With DFT-r2SCAN, we obtain for AgCuHgSnS<sub>4</sub> (I-4) a minimum optical phonon frequency ω<sub>min</sub> at the Γ point (imaginary modes negative) of 32.25 cm⁻¹, a κ<sub>l</sub>,avg (300 K) of 1.107 W/mK, a lattice thermal conductivity κ<sub>⊥</sub> (normal to c) at room temperature of 1.218 W/mK and an average κ<sub>L</sub> at room temperature (isotopically pure) of 1.110 W/mK. Calculations on CaMg2Ag2 (I4/mmm) with DFT-PBEsol yield a minimum optical phonon frequency ω<sub>min</sub> at the Γ point (imaginary modes negative) of 82.10 cm⁻¹.